formula, symmetry, method, remark, formation energy referenced to the R3m phases of Bi2Se2Te and Bi2S2Te [meV atom⁻¹]
Bi6SeS5Te3, Cm, optB88-vdW, doubtful: it includes the strain energy of another functional's geometry, -4.001